{"compound": "clean W(110) vs. a-Si3N4, σ(NH2) = 4.3 nm⁻², σ(NH) = 4.3 nm⁻²", "system": "initial uptake of MoCl5 after the inhibitor CF3COOH (100 Pa; a layer with a one-molecule gap in each cell wherever it stays), precursor partial pressure 10 Pa", "method": "transition-state theory on rev-vdW-DF2//r2SCAN+rVV10 (no better than guessing on published processes)", "remark": "this method missed its lab check on sticking probabilities; first steps on ideal surfaces, not a film's selectivity; one patch of a glass that a learned potential made; the slab has a lower form; this approach missed its lab check on selectivity; uptake on Si3N4 is rough; uptake on W(110) is rough", "log10 of the uptake selectivity for W(110) over Si3N4 (ratio of rates) at 250 °C": 8.6, "log10 of the uptake selectivity for W(110) over Si3N4 (ratio of rates) at 400 °C": 7.8}